Simulation summary

* tetragonal YSc4GaN6 (No. 99): PET-MAD-S 1.6 (machine-learned potential) atomic volume 11.7 Å3/atom
* Pt4Ni2Ge3 (Amm2): PET-OMat-S (machine-learned potential) bulk modulus 172 GPa
* orthorhombic Li2PbHfSe4 (No. 25): GLLB-SC (remark: doubtful) directional harmonic mean hole mass ⟨1/mh*⟩⁻¹ 0.542 mₑ
* tetragonal LaGa3Te4 (No. 97): PBE formation enthalpy -0.57 eV atom⁻¹
* trigonal CdPbSeTe (No. 156): LDA directional harmonic mean hole mass ⟨1/mh*⟩⁻¹ 0.405 mₑ
* tetragonal PbSiC2 (No. 115): PBE+D3 atomic volume 13.9 Å3/atom
* trigonal Ba2MgF6 (No. 164): HSE06@PBE calculated electronic band gap 7.23 eV
* monoclinic GeSi2N4 (No. 9), -0.8% uniaxial strain along [100]: SevenNet-0+D3(BJ) (machine-learned potential) strain energy 0.418 meV atom⁻¹, σ_uniaxial (tensile > 0) -1.647 GPa
* tetragonal Sr2TaSnO6 (No. 123): PBEsol (remark: doubtful) N(E) within ~0.2 eV of EF 0.127 states/eV per atom
* cubic ordered Sn0.5Si0.5O2 (No. 216): HSE06 calculated electronic band gap 4.87 eV
* tetragonal ordered CdSe0.5Te0.5 (No. 115), -0.8% biaxial strain in the (001) plane: bond-order (force field) min. optical phonon freq. at Γ (imag. as negative) 79.39 cm^-1
* orthorhombic TaTi3Si4 (No. 47), -1.2% biaxial strain in the (100) plane: PBEsol N(E) within ~0.2 eV of EF 0.559 states/eV per atom
* cubic Re3MoO12 (No. 229): PET-OMAD-S (machine-learned potential) (remark: without LO-TO splitting) maximum zone-center phonon frequency (no LO-TO splitting) 953 cm^-1
* HfPtSe3Te, free-standing 2D crystal: PBEsol (remark: doubtful) N(E) within ~0.2 eV of EF 0.160 states/eV per atom
* KBiF4 (Cmmm): RPBE (remark: doubtful) electron band mass 1.17 mₑ
* rhombohedral FeMnSSe (No. 160), -1.2% biaxial strain in the (10-10) plane: PBEsol net magnetization 1.24 μB/atom